Within HSE06, Ag2Ge4O9 in #29 is found to have a calculated direct gap Eg,dir of 2.190 eV.
Sc2SeTe2 in #160 (+2.4% biaxial strain in the (0001) plane) was studied in rev-vdW-DF2, where its calculated direct gap Eg,dir equals 0.976 eV.
sulvanite-type Cu3TaS4 in P-43m was studied in MVS, where its hole effective mass mh* harmonically averaged over directions equals 0.838 mₑ.
C16H10ZnN4O2 in #2 was studied in r²SCAN, where its hole effective mass mh* harmonically averaged over directions equals 2.699 mₑ.
Within r²SCAN+SOC, NiNa2Cl5 in #107 is found to have a net spin moment of 0.12 μB/atom.
Within r²SCAN, InAu2Sc3 in #123 is found to have an E_form of -0.77 eV/atom.
PbTe2 in #205 was studied in r²SCAN, where its lattice parameter a equals 7.743 Å, its density ρ equals 6.616 g/cm3 and its mean nearest-neighbor separation equals 2.932 Å.
Within r²SCAN+rVV10, Bi2Pb2Te5 in #164 is found to have a density ρ of 7.980 g/cm3, a mean nearest-neighbor separation of 3.151 Å, a lattice parameter a of 4.499 Å, a length of lattice vector c of 34.92 Å and an average distance from the Te site to the atoms in its nearest-neighbour shell of 3.212 Å. When Bi2Pb2Te5 (Pb2Bi2Se5 type, P-3m1) is measured, the density is 8.1 g/cm³ (film, from lattice parameters, electron diffraction).
Within r²SCAN+D3(BJ), C18H10Se4 in #2 (on the lattice of C18H10Te4) is found to have a calculated direct gap Eg,dir of 0.558 eV.
Within PBEsol, Na2SrS2 in #139 (remark: doubtful) is found to have a hole effective mass mh* harmonically averaged over directions of 0.619 mₑ.
Within AM05, AlLaF6 in #225 (+1% uniaxial strain along [110]) is found to have a strain-induced change in total energy of 0.250 meV/atom and a uniaxial stress (tension positive) of 0.443 GPa.
Ni2HfSi2 in #139 was studied in SG4, where its V/N equals 13.2 Å^3/atom.